Calculated properties

wurtzite ZnO(10-10) fluorinated to 11.9 F/nm², surface F atom (bonded to 3 Zn; 3.0 Å below the adsorbate-free surface's top heavy atom; one of 2 alike) beside reacted HCl (split into Cl (on Zn) and H (on O)), coverage 0.75 per nm² by r2SCAN ΔSCF on r2SCAN+rVV10 geometries (remark: its lab check passed, but had no case like this; the surface is metastable, as it has a lower form; other products may be lower) → F 1s BE (vs. E<sub>vac</sub> of the adsorbate-free surface, one-point calibration to experiment) 691.22 eV
indium gallium zinc oxide (ZnInGaO<sub>4</sub>) (R3m), substitutional Si impurity at the Ga site, ordered model, charge +1, no free-carrier scattering, 1e20 defects/cm³ by HSE06 (partly with r2SCAN force constants) + T-matrix and Boltzmann transport (remark: the same calculation in r2SCAN missed its lab check on dopants that give free carriers; the real, disordered material conducts heat much less well) → avg. phonon-defect scattering rate (ΔM only, f = 1.5 THz) 0.17 ns⁻¹, avg. phonon-defect scattering rate (ΔM only, f = 4 THz) 2.4 ns⁻¹
pristine monoclinic HfO<sub>2</sub>(001), C atom (bonded to 3 H and N; one of 2 alike) of intact adsorbed SiMe3(NMe2), coverage 0.95 per nm² by HSE06 ΔSCF on r2SCAN+rVV10 geometries (remark: its lab check passed, but had no case like this; the surface is metastable, as it has a lower form; a bond of the surface opens) → C 1s BE (vs. E<sub>vac</sub> of the adsorbate-free surface, one-point calibration to experiment) 291.48 eV
amorphous gallium zinc oxide with an atomic Ga:Zn ratio of 1:1, Ga atom (bonded to 4 O; 2.93 Å from the defect) at interstitial H (charge -1; as a hydroxyl; nearest metals Zn at 2.4 Å, Ga at 2.5 Å, Ga at 2.6 Å, Zn at 2.6 Å and Ga at 2.9 Å) by LAK on r2SCAN geometries (remark: such values missed their lab check; a learned potential made the glass; metals trap two of the electrons) → gallium-71 quadrupolar coupling C_Q -19.6 MHz
alpha-AlF3 (R-3c), Au on Al's site by DD-RSH-CAM (remark: this charge state isn't settled) → d<sub>NN</sub>(Au–Al) at q = -4 2.29 Å, off-center displacement of Au (charge state -4) 1.43 Å
elementary step Ru(acac)2(CO)<sub>2</sub>(ads) → Ru(CH<sub>3</sub>C(O)CHC(CH<sub>2</sub>)O)(acac)(CO)<sub>2</sub>(ads) + H(ads) on NH-precovered Ru(10-15) (5.9 NH/nm²), 1.69 nm² cell, acac: acetylacetonate by harmonic transition-state theory on optB88-vdW//rev-vdW-DF2 (remark: the same calculation in rev-vdW-DF2 missed its lab check on clean surfaces' barriers; the search may have missed a lower arrangement of the layer; may be too fast, as any rise to the separated fragments isn't counted) → base-10 logarithm of the forward reaction rate constant in s⁻¹ at 200 °C 4.9, base-10 logarithm of the forward reaction rate constant in s⁻¹ at 300 °C 6.2, base-10 logarithm of the forward reaction rate constant in s⁻¹ at 400 °C 7.2, decadic logarithm of the reactive sticking coefficient at 300 °C in the absence of blocking by the layer 0.0
reaction tmm* → CH2C(CH)CH2* + H* on Al/Ru-terminated RuAl(110), tmm: trimethylenemethane by rev-vdW-DF2 (remark: not checked against measurements) → reaction energy at infinite separation of the adsorbed species 0.00 eV
first-order saddle point on the gas-phase ligand-exchange pathway from BBr<sub>3</sub> + SiCl<sub>4</sub> to BBr<sub>2</sub>Cl + SiBrCl<sub>3</sub>, singlet path by ωB97X-D3(BJ) → forming Si–Br bond length 2.49 Å, Si–Br Mayer bond order (forming bond) 0.69
bare Co(0001) surface, ordered monolayer of the carboxylic acid C13H10O2 (R-COOH → RCOO* + ½ H2, R = biphenyl-4-yl) by optB88-vdW on rev-vdW-DF2 geometries (remark: this kind of calculation missed its lab check) → packing density with the lowest energy per molecule among 3.17, 3.81 and 4.76 4.76 molecules/nm²
c-boron arsenide, substitutional Cr impurity at the B site, in its lowest form at each charge by hybrid DFT (HSE06) (remark: not checked against measurements) → formation energy change ΔE<sub>form</sub> at the VBM for defect charge +1 and a -1.5% hydrostatic change in cell volume 220 meV, formation energy change ΔE<sub>form</sub> at the VBM for defect charge +1 and a +1.5% hydrostatic change in cell volume -214 meV, change in defect formation energy at -2% biaxial strain in the (001) plane, most favorable orientation, charge state +1, Fermi level at the VBM 528 meV, E<sub>form</sub>(ε = -1%) − E<sub>form</sub>(ε = 0), uniaxial σ ∥ [110], q = +1, E<sub>F</sub> = E<sub>V</sub>, lowest-energy orientation 174 meV, E<sub>form</sub>(ε = +1%) − E<sub>form</sub>(ε = 0), uniaxial σ ∥ [110], q = +1, E<sub>F</sub> = E<sub>V</sub>, lowest-energy orientation -65 meV
the intermediate in the aqueous cleavage of the Si-C bond of Si(OH)3-CH3 (a cluster model of a low-k organosilicate) by HF, 4 further explicit waters, etchant at 1 mol/L, associative path; at this point: adduct by ωB97M-V/SMD//B3LYP-D4 → Si–C(leaving group) Wiberg bond index 0.78, intrinsic atomic orbital partial charge on the central silicon atom 1.84 e, q<sub>IAO</sub>(leaving C) -0.93 e, Wiberg bond order of the new Si–F bond 0.50
dissociation of SiH<sub>3</sub>N(CH<sub>3</sub>)<sub>2</sub>* into SiH<sub>2</sub>N(CH<sub>3</sub>)<sub>2</sub>* and H* on the Si-terminated C54 TiSi<sub>2</sub>(111) surface precovered with 8.8 Br atoms/nm², 1.36 nm² cell by rev-vdW-DF2 (remark: this method missed its lab check on clean surfaces' barriers; the layer has a lower arrangement that the search missed; the surface itself rearranges; the search may have missed a lower arrangement of the layer; may include a further rebuilding of the surface; the layer is metastable) → transition-state energy relative to the gas-phase reactant 0.92 eV
InGaZnO<sub>4</sub>:I (R3m) at a doping concentration of 7.7×10²⁰ cm⁻³ (1.56% of O replaced), crystal with Ga and Zn in separate layers, periodic array of neutral dopants, site beside 1 Ga and 3 Zn, at the undoped r2SCAN lattice, no spin-orbit coupling by TASK on r2SCAN geometries (remark: not checked against measurements) → no. of mobile electrons per dopant atom 1
germanium (Ge) (Fd-3m), titanium interstitial at the 30° Shockley partial, Burgers vector 1/6⟨112⟩, line along ⟨110⟩, glide plane (111), core structure: glide set, with its core atoms paired along the line, one defect per 16.1 Å of line by DFT (r2SCAN) → shortest bond length of Ti at the dislocation core in the 0 charge state 2.47 Å, Löwdin Q(Ti), core site, charge state 0 0.72 e, Hirshfeld μ(Ti), core site, charge state 0 1.21 μB, lowest-energy site to core center distance (q = 0) 1.7 Å, excess Voronoi volume of its most stable site in the clean dislocation core, for charge state 0 0.7 %
ScAl (Pm-3m), substitutional W impurity at the Sc site by optB86b-vdW on r2SCAN geometries (remark: not checked against measurements) → defect formation energy of dissolved W, chemical potentials fixed by bulk W and bulk Sc 2.31 eV
gas-phase dissociative electron attachment e⁻ + PtHMe(cod) → PtHMe⁻ + cod, cod: 1,5-cyclooctadiene by B2GP-PLYP-D3(BJ)//ωB97X-D3(BJ) (remark: not checked against measurements) → thermodynamic threshold (T = 0 K) 1.97 eV
wurtzite gallium nitride, pair made of a substitutional Sc impurity at the Ga site and a substitutional Si impurity at the Ga site, charge +1, C1 symmetry by DFT (r2SCAN) → interatomic distance d_Si–N from the defect Si, averaged over 4 adjacent N atoms 1.775 Å, total spin moment m<sub>spin</sub> 0 μB
gaseous Zn(SiMe3), name: (trimethylsilyl)zinc by G0W0@ωB97X-D3(BJ)//ωB97X-D3(BJ) (remark: not checked against measurements) → E<sub>B</sub> of occupied level 7 (numbered from the HOMO, degenerate levels grouped) 15.2 eV, E<sub>B</sub> of occupied level 8 (numbered from the HOMO, degenerate levels grouped) 15.5 eV, E<sub>B</sub> of occupied level 9 (numbered from the HOMO, degenerate levels grouped) 16.2 eV, E<sub>B</sub> of occupied level 10 (numbered from the HOMO, degenerate levels grouped) 16.2 eV, E<sub>B</sub> of occupied level 11 (numbered from the HOMO, degenerate levels grouped) 16.3 eV, E<sub>B</sub> of occupied level 12 (numbered from the HOMO, degenerate levels grouped) 22.0 eV
interstitial O atom close to the interface between SiO<sub>2</sub> and 4H-SiC(1-100), 0.1 Å into the amorphous SiO2 from interface 2, bonded to 3 Si at charge +2, bonded to 2 Si at charge -2 by hybrid DFT (HSE06) (remark: one site in one model; the defect moves or rebonds away from this site) → net spin magnetic moment in charge state +1 1 μB, shortest bond distance from the O atom, to a neighbouring Si, charge state +1 1.707 Å, IAO charge of the O atom, charge state +1 -0.80 e, Hirshfeld spin population of the most spin-polarized atom, C, charge state +1 0.53 μB
a-InGaZnO (In:Ga:Zn = 3:1:1), In atom (bonded to 6 O; 3.29 Å from the defect) at interstitial H (charge -1; as a hydroxyl; nearest metals In at 2.4 Å, In at 2.7 Å, In at 2.7 Å, In at 3.0 Å and Ga at 3.2 Å) by HSE06 on r2SCAN geometries (remark: such values missed their lab check, which had only other elements; a learned potential made the glass; the structure isn't a minimum in HSE06; it may ionize in a larger cell; metals trap two of the electrons, and in HSE06 such forms are almost never as stable as charge +1) → C_Q(¹¹⁵In) -279 MHz
amorphous In-Ga oxide (In:Ga = 2:1), O atom (bonded to 2 In and 1 Ga; to 3 In and 1 Ga without the defect; 3.54 Å from the defect) at an O vacancy holding two H (charge 0; as two H on metals; the missing O was bonded to 2 In and 1 Ga; nearest metals Ga at 1.9 Å, In at 2.0 Å, In at 2.1 Å, In at 3.4 Å and In at 3.8 Å) by DFT (r2SCAN) (remark: not checked against measurements; a learned potential made the glass; the structure isn't a minimum in HSE06; includes a lasting rearrangement of the glass; with the core hole its sign may differ) → initial-state O 1s core-level shift (CLS) from the mean O binding energy in the defect-free film -0.29 eV, initial-state O 1s core-level binding energy shift relative to the same atom in the defect-free structure -0.29 eV
cleavage of the Hf–O bond by H<sub>2</sub>O<sub>2</sub> (O–O bond retained) in water for the Hf(OH)<sub>2</sub>F-OHf(OH)<sub>3</sub> cluster model of HfO<sub>2</sub>, 3 further explicit waters, etchant at 1 mol/L, a path on which the metal first binds the new group by PBE0-D3(BJ)/SMD//B3LYP-D4 (remark: this method missed its lab check; the change with temperature is unreliable; the metal has fewer neighbors than in many solids, so may react far more easily than its film; the metal may hold too few waters; ωB97M-V's barriers on metals are below measured ones; forms with a further bridge, which can be much lower, were left out) → log₁₀(k<sub>TST</sub>/s⁻¹) per bond (80 °C, [etchant] = 1 M) 4.4
Si(100) slab with S surface coverage of 6.8 atoms per square nanometre, built from the bare p(2×2) surface with buckled dimers, 1.18 nm² cell by r2SCAN+rVV10 (remark: a rebuilt layer, which a real surface needn't reach) → mean atoms-in-molecules (AIM) charge by Bader partitioning for added S with Si coordination number 2 -1.29 e, mean bonded S-Si interatomic distance, added S attached to 2 Si 2.186 Å
non-crystalline Al<sub>2</sub>O<sub>3</sub>, one triplet O2 molecule by transition-state theory on r2SCAN+rVV10 (remark: not checked against measurements; a learned potential made the glass; the search can miss sites where the gas takes an electron or reacts; for the intact gas, which may also react with the glass; uncertain by an order of magnitude or more; a real film may be far more permeable; in some cells the gas reacts beyond the saddle, or the gas is partly an ion, which semilocal DFT favours, or some of the gas's spin passes to the glass, or a lower path may be missing, or what the saddle joins is unconfirmed, or the barrier is only a lower bound for its path, or the top is approximate, as no saddle converged, or the gas only turns or shifts at the saddle) → dilute-gas permeability at 25 °C (log10 of the value in mol/(m s Pa), median of 5 cells) -90.8, dilute-gas permeability at 200 °C (log10 of the value in mol/(m s Pa), median of 5 cells) -63.1, dilute-gas permeability at 400 °C (log10 of the value in mol/(m s Pa), median of 5 cells) -49.0
a-InGaZnO (In:Ga:Zn = 2:1:1), O atom (bonded to 3 In and 1 Zn; 3.15 Å from the defect) at an O vacancy with one H 2.6 Å away (charge -1; as H on metal; the missing O was bonded to 2 In and 2 Zn; the metals nearest to the vacant site are Zn at 1.6 Å, In at 1.9 Å, In at 2.1 Å, Zn at 2.5 Å and Zn at 3.5 Å) by DFT (r2SCAN) (remark: not checked against measurements; a learned potential made the glass; metals trap two of the electrons, and in HSE06 such forms are almost never as stable as charge +1; without the cell's charged background, about 0.2 eV higher per unit of positive charge; with the core hole its sign may differ) → initial-state O 1s core-level shift (CLS) from the mean O binding energy in the defect-free film 0.41 eV, initial-state O 1s core-level binding energy shift relative to the same atom in the defect-free structure 0.31 eV
otherwise H-covered 3C-SiC(001)-2×1, reaction SiH4(g) → SiH3* + H* (dissociative adsorption) at the two atoms of one dimer (bare Si and bare Si), 1.52 nm² cell by RPBE//r2SCAN+rVV10 (remark: not checked against measurements) → adsorption energy of the reactant before it reacts (negative values mean binding) 0.07 eV, reaction energy relative to the separated reactants -2.26 eV
amorphous indium zinc oxide with an atomic In:Zn ratio of 2:1, O atom (bonded to 2 In and 1 Zn at 2.03 to 2.13 Å), defect-free, quenched sample 8 by LAK on r2SCAN geometries (remark: such values missed their lab check; a learned potential made the glass) → ¹⁷O QCC (C_Q) -4.11 MHz
rocksalt magnesium oxide, pair made of a substitutional N impurity at the O site and a Mg vacancy, charge 0, spin 1/2, about Cs symmetry, nucleus: O with 6 Mg at 1.96 to 2.16 Å, 3.24 Å from the atom with the most spin by hybrid DFT (HSE06) (remark: this charge is never the stable one) → a<sub>iso</sub>(¹⁷O) -3.62 MHz, uniaxial hyperfine constant b of the oxygen-17 nucleus (A∥ = a + 2b) -2.07 MHz, nuclear quadrupole coupling constant of ¹⁷O -0.50 MHz, EFG asymmetry (V<sub>xx</sub> − V<sub>yy</sub>)/V<sub>zz</sub> 0.30, ∫(ρ↑ − ρ↓) dV over the atom's Voronoi cell 0.011 electrons, spin-up minus spin-down s occupation in the atom's PAW sphere 0.001 electrons
SiH2Cl2 adsorbed on Si-terminated IrSi(011) (axes b < a < c) precovered with 19.1 Ir per nm², 1.57 nm² cell by rev-vdW-DF2 (remark: the surface itself rearranges; it may split as it lands) → shortest adsorbate-to-substrate Cl–Ir bond distance 2.53 Å, longest Cl-Si bond length in the adsorbate 2.10 Å, intra-adsorbate Si–H bond length 1.48 Å
amorphous Si<sub>28</sub>B<sub>24</sub>N<sub>54</sub>C<sub>8</sub>H<sub>10</sub> cell representing SiBCN with 8 at.% H, reaction B-C + HBr → B-Br + H-C of one molecule with one B-C bond, at one 1.57 Å bond picked as typical, with the attacked B bonded to 2 N and 1 C, and the leaving C to 2 B and 2 Si at angles of 108°, 113° and 114° to the bond by PBE0-D3(BJ) on r2SCAN+rVV10 geometries (remark: not checked against measurements; the glass is a bond-switching model; this glass's gap and easiest reactions may be those of defects) → encounter complex energy relative to the infinitely separated molecule and glass 1.80 eV
RuTi (Pm-3m), vacancy-mediated migration of Si, on Ti's site, paired with a vacancy of Ti by PBEsol on r2SCAN geometries (remark: not checked against measurements) → impurity–vacancy binding energy (positive if attractive) -0.05 eV
boron nitride (BN) (F-43m), pair made of a substitutional C impurity at the N site and a substitutional C impurity at the N site, charge -1, spin 1/2, about C2v symmetry, nucleus: C with 4 B at 1.56 to 1.62 Å, part of the defect and with the most spin, mean of 2 alike by hybrid DFT (HSE06) → isotropic ¹³C hyperfine coupling constant 32.0 MHz, anisotropic ¹³C HFC A<sub>aniso</sub> (A∥ = A<sub>iso</sub> + 2A_aniso) 31.0 MHz, ∫(ρ↑ − ρ↓) dV over the atom's Voronoi cell 0.250 electrons, spin-up minus spin-down s occupation in the atom's PAW sphere 0.010 electrons, local p-channel spin population (PAW-sphere projection) 0.170 electrons